{"compound": "β-trisilicon tetranitride", "system": "Mn replacing Si, charge +1, spin 1, about Cs symmetry, nucleus: N with 2 Si at 1.75 to 1.76 Å and 1 Mn at 1.78 Å, 1.78 Å from the atom with the most spin, mean of 2 alike", "method": "PBEsol on HSE06 geometries", "isotropic part of the nitrogen-14 hyperfine tensor [MHz]": -1.30, "¹⁴N anisotropic hyperfine constant b (A∥ = a + 2b) [MHz]": 2.02, "¹⁴N quadrupole coupling constant e²qQ/h [MHz]": -1.53, "integrated spin magnetization in the atom's Voronoi volume [electrons]": 0.086}
{"compound": "wurtzite AlN", "space_group": "P63mc", "system": "Al on N's site, charge +3, spin 1/2, about C1 symmetry, nucleus: N with 4 Al at 1.83 to 1.93 Å, 2.82 Å from the atom with the most spin", "method": "PBEsol on HSE06 geometries", "remark": "this charge is never the stable one", "isotropic part of the nitrogen-14 hyperfine tensor [MHz]": 15.9, "¹⁴N anisotropic hyperfine constant b (A∥ = a + 2b) [MHz]": 2.59, "¹⁴N quadrupole coupling constant e²qQ/h [MHz]": -0.27, "integrated spin magnetization in the atom's Voronoi volume [electrons]": 0.059}
{"compound": "wurtzite gallium mononitride", "space_group": "P63mc", "system": "pair made of the Ga vacancy and Al replacing Ga, charge 0, spin 3/2, about Cs symmetry, nucleus: N with 3 Ga at 1.92 to 1.93 Å, with the most spin, mean of 2 alike", "method": "r²SCAN on HSE06 geometries", "remark": "in a test radical the isotropic part was over 25% off the all-electron value", "isotropic part of the nitrogen-14 hyperfine tensor [MHz]": 18.4, "¹⁴N anisotropic hyperfine constant b (A∥ = a + 2b) [MHz]": 10.6}
{"compound": "disilicon dinitride oxide", "space_group": "Cmc21", "system": "Fe replacing Si, charge -2, spin 2, about C1 symmetry, nucleus: N with 2 Si at 1.64 Å and 1 Fe at 1.98 Å, 1.98 Å from the atom with the most spin", "method": "HSE06", "isotropic part of the nitrogen-14 hyperfine tensor [MHz]": 2.30, "¹⁴N anisotropic hyperfine constant b (A∥ = a + 2b) [MHz]": 0.57, "¹⁴N quadrupole coupling constant e²qQ/h [MHz]": 1.04, "EFG asymmetry parameter η": 0.50, "integrated spin magnetization in the atom's Voronoi volume [electrons]": 0.054, "s-orbital spin population in the atom's PAW sphere [electrons]": 0.003}